When a Sb_Ge center in orthorhombic GeSe2 [No. 43] is calculated with the study of a defect (r2SCAN+rVV10, against HSE06's band edges), the defect formation energy E_f (EF at midgap, most favorable chemical potentials) is 0.75 eV and the defect formation energy at mid-gap on the lowest-energy site under the most favorable growth conditions is 0.75 eV.
When a H_i center in tetragonal Ga4SnSb2Te [No. 121] is calculated with the study of a defect (r2SCAN+rVV10, against HSE06's band edges), the defect formation energy E_f (EF at midgap, most favorable chemical potentials) is 1.69 eV.
When an Ag_i center in tetragonal CuHg2AlSe4 [No. 82] is calculated with the study of a defect (r2SCAN, against HSE06's band edges), the defect formation energy E_f (EF at midgap, most favorable chemical potentials) is 0.67 eV and the midgap interstitial formation energy E_form relative to the elemental phase is 0.67 eV.
When Na on Sr's site in Sr5Sn2P6 [Pbam] is calculated with the study of a defect (r2SCAN, against HSE06's band edges), the defect formation energy E_f (EF at midgap, most favorable chemical potentials) is 0.66 eV.
When a Cl_i center in cubic ordered In1.5Ga0.5O3 [No. 206] is calculated with the study of a defect (r2SCAN, against HSE06's band edges), the defect formation energy E_f (EF at midgap, most favorable chemical potentials) is 4.44 eV and the midgap interstitial formation energy E_form relative to the elemental phase is 3.24 eV.
We ran the study of a defect (r2SCAN, against HSE06's band edges, with one trapped carrier's self-interaction removed) on Sn on Sc's site in Sc11Nb3O24 [P1] and found that its defect formation energy E_f (EF at midgap, most favorable chemical potentials) is -0.38 eV.
We ran the study of a defect (r2SCAN, against HSE06's band edges) on an Al_i center in orthorhombic Sc2Mo3O12 [No. 60] and found that its defect formation energy E_f (EF at midgap, most favorable chemical potentials) is 0.70 eV and its midgap interstitial formation energy E_form relative to the elemental phase is -4.04 eV.
When a Li_Mg center in cubic ordered Mg0.25Cd0.75S [No. 215] is calculated with the study of a defect (r2SCAN+rVV10, against HSE06's band edges, with one trapped carrier's self-interaction removed), the defect formation energy E_f (EF at midgap, most favorable chemical potentials) is 0.36 eV.
We ran the study of a defect (r2SCAN+rVV10, against HSE06's band edges) on a P_i center in tetragonal ordered Cd0.5Zn0.5SnSb2 [No. 82] and found that its defect formation energy E_f (EF at midgap, most favorable chemical potentials) is 2.53 eV and its midgap interstitial formation energy E_form relative to the elemental phase is 2.16 eV.
We ran the study of a defect (r2SCAN+rVV10, against HSE06's band edges) on a Bi_Te center in rhombohedral ordered MgTe0.5Se0.5 [No. 160] and found that its defect formation energy E_f (EF at midgap, most favorable chemical potentials) is 1.33 eV.
We ran the study of a defect (r2SCAN, against HSE06's band edges) on interstitial O in forsterite (Mg2SiO4) [Pnma] and found that its defect formation energy E_f (EF at midgap, most favorable chemical potentials) is 3.08 eV and its midgap interstitial formation energy E_form relative to the elemental phase is 1.98 eV.
We ran the study of a defect (r2SCAN+rVV10, against HSE06's band edges) on a P_i center in rhombohedral Bi3AsTe6 [No. 160] and found that its defect formation energy E_f (EF at midgap, most favorable chemical potentials) is 1.22 eV and its midgap interstitial formation energy E_form relative to the elemental phase is 1.22 eV.
When a Rh_W center in tungstenite (WS2) [No. 194] is calculated with the study of a defect (r2SCAN+rVV10, against HSE06's band edges), the defect formation energy E_f (EF at midgap, most favorable chemical potentials) is 2.80 eV.
We ran the study of a defect (r2SCAN, against HSE06's band edges, with one trapped carrier's self-interaction removed) on a Pb_Sn center in orthorhombic Ti7Sn3O20 [No. 65] and found that its defect formation energy E_f (EF at midgap, most favorable chemical potentials) is 1.30 eV.
We ran the study of a defect (r2SCAN, against HSE06's band edges) on B-site Zn in monoclinic silver metaborate [Cc] and found that its defect formation energy E_f (EF at midgap, most favorable chemical potentials) is 0.60 eV and its defect formation energy at mid-gap on the lowest-energy site under the most favorable growth conditions is 0.60 eV.
When Co on Ga's site in wurtzite GaN [P63mc] is calculated with the study of a defect (r2SCAN, against HSE06's band edges), the defect formation energy E_f (EF at midgap, most favorable chemical potentials) is 2.47 eV.